Computed values

1. NiRh3Al6 (Amm2): r2SCAN (remark: doubtful: the cell and its end members may not have kept one structure) energy of mixing from Ni2Al3 and Rh2Al3 in the I4/mmm structure 6.716 meV/atom
2. SnNbS2Se2 (P-3m1, No. 164), +1.2% equibiaxial strain in (0001): SG4 computed band gap 0.00 eV